Simulation summary

Calculations on WNb8 in I4/mmm with DFT (r2SCAN) (remark: 64% if the elements aren't told apart) yield a dominant facet family's share of the equilibrium crystal shape (ECS) area of 36.5 %. With DFT (r2SCAN), we obtain for CuNi2Li5N3 in Amm2 (remark: 86% if the elements aren't told apart) a dominant facet family's share of the equilibrium crystal shape (ECS) area of 58 %. Calculations on Ti4CN in P21/c with DFT (r2SCAN) (remark: 41% if the elements aren't told apart) yield a dominant facet family's share of the equilibrium crystal shape (ECS) area of 20 %. Calculations on PtMo5Ta6 in Immm with DFT (r2SCAN) (remark: 60% if the elements aren't told apart) yield a dominant facet family's share of the equilibrium crystal shape (ECS) area of 32.4 %.